Simulation summary

ωB97X-D3(BJ) gives the reactant complex (RC) of the oxidative addition RhCl(PF3)(g) + NH3(g) → RhH(NH2)Cl(PF3)(g) (on the triplet surface) an entropy at 298 K and 1 bar relative to the separated reactants of -124.6 J/(mol K), a total Hirshfeld charge on the first reactant's atoms of -0.20 e and a net spin population on the first reactant's atoms of 1.90. ωB97X-D3(BJ) predicts that an intermediate of the gas-phase silylation RhCl(PF3)2 + SiH2Cl2 → Rh(SiHCl2)(PF3)2 + HCl (singlet, whose only reacting bonds are the old Rh-Cl and the new Rh-Si) has an entropy at 298 K and 1 bar relative to the separated reactants of -167.0 J/(mol K), a Rh-H distance (additional bond between the two reactants) of 1.57 Å, a Rh-H Mayer bond order (additional bond between the two reactants) of 0.73 and a total Hirshfeld charge on the first reactant's atoms of 0.12 e. ωB97X-D3(BJ) predicts that the reactant complex of the gas-phase reaction MoCl5 + Si(OH)(CH3)(OSiH3)2 → Mo(OSi(CH3)(OSiH3)2)Cl4 + HCl (doublet; second reactant: a molecular model of a silanol beside a methyl; surface modeled: a low-k organosilicate) has an entropy at 298 K and 1 bar relative to the separated reactants of -199.4 J/(mol K), a total Hirshfeld charge on the first reactant's atoms of -0.10 e and a net spin population on the first reactant's atoms of 0.98. ωB97X-D3(BJ) gives the reactant complex of the gas-phase abstraction Co(acac)2 + H → Co(CH3C(O)CHC(CH2)O)(acac) + H2 (quintet; acac: acetylacetonate) an entropy at 298 K and 1 bar relative to the separated reactants of -47.1 J/(mol K), a total Hirshfeld charge on the first reactant's atoms of -0.01 e and a net spin population on the first reactant's atoms of 3.02. ωB97X-D3(BJ) predicts that the reactant-side complex (gas-phase ligand exchange, RhCl(PF3)2 + Zn(C2H5)2 → Rh(C2H5)(PF3)2 + Zn(C2H5)Cl) (2S+1 = 1) has an entropy at 298 K and 1 bar relative to the separated reactants of -198.4 J/(mol K), a Rh-C distance (additional bond between the two reactants) of 2.45 Å, a Rh-C Mayer bond order (additional bond between the two reactants) of 0.25, a Rh-H distance (shorter additional bond between the two reactants) of 2.05 Å, a Rh-H Mayer bond order (shorter additional bond between the two reactants) of 0.16 and a Rh-H distance (longer additional bond between the two reactants) of 2.06 Å. ωB97X-D3(BJ) gives the post-reaction complex of the ligand exchange MoCl4 + AlH(CH3)2 → MoHCl3 + Al(CH3)2Cl in the gas phase (on the triplet surface) an entropy at 298 K and 1 bar relative to the separated reactants of -162.2 J/(mol K), a Cl-Al distance (additional bond between the two reactants) of 2.34 Å, a Cl-Al Mayer bond order (additional bond between the two reactants) of 0.50, a total Hirshfeld charge on the first reactant's atoms of 0.00 e and a net spin population on the first reactant's atoms of 1.98. ωB97X-D3(BJ) gives the reactant complex of the gas-phase oxidative addition Ru(CH2CHCHCH2)(CO)2 + SiH2Cl2 → RuH(CH2CHCHCH2)(SiHCl2)(CO)2 (singlet) an entropy at 298 K and 1 bar relative to the separated reactants of -173.3 J/(mol K), a Ru-Cl distance (additional bond between the two reactants) of 2.55 Å, a Ru-Cl Mayer bond order (additional bond between the two reactants) of 0.35 and a total Hirshfeld charge on the first reactant's atoms of -0.08 e. ωB97X-D3(BJ) gives the reactant complex (RC) of the oxidative addition RhCl(CO)2(g) + CH4(g) → RhH(CH3)Cl(CO)2(g) (2S+1 = 1) an entropy at 298 K and 1 bar relative to the separated reactants of -133.8 J/(mol K), a Rh-H distance (additional bond between the two reactants) of 2.09 Å, a Rh-H Mayer bond order (additional bond between the two reactants) of 0.13 and a total Hirshfeld charge on the first reactant's atoms of -0.10 e. ωB97X-D3(BJ) predicts that the post-reaction complex of the ligand exchange Co(CH2CHCH2)(CO)3 + Si2H6 → CoH(CO)3 + CH2CHCH2SiH2SiH3 in the gas phase (2S+1 = 1) has an entropy at 298 K and 1 bar relative to the separated reactants of -163.9 J/(mol K) and a total Hirshfeld charge on the first reactant's atoms of -0.01 e. ωB97X-D3(BJ) gives the reactant complex of the gas-phase protolysis Al(CH3)2Cl + N2H4 → Al(NH2NH)(CH3)Cl + CH4 (singlet) an entropy at 298 K and 1 bar relative to the separated reactants of -162.8 J/(mol K) and a total Hirshfeld charge on the first reactant's atoms of -0.29 e. ωB97X-D3(BJ) gives the reactant complex of the gas-phase abstraction WOCl4 + SiH3 → WOCl3 + SiH3Cl (doublet) an entropy at 298 K and 1 bar relative to the separated reactants of -134.6 J/(mol K), a W-Si distance (additional bond between the two reactants) of 3.49 Å, a W-Si Mayer bond order (additional bond between the two reactants) of 0.14, a W-H distance (additional bond between the two reactants) of 2.33 Å, a W-H Mayer bond order (additional bond between the two reactants) of 0.16 and a total Hirshfeld charge on the first reactant's atoms of -0.03 e. ωB97X-D3(BJ) gives the reactant complex of the gas-phase insertion MoH2Cp2 + SiF2 → MoH(SiHF2)Cp2 (2S+1 = 1) an entropy at 298 K and 1 bar relative to the separated reactants of -153.4 J/(mol K) and a total Hirshfeld charge on the first reactant's atoms of 0.29 e.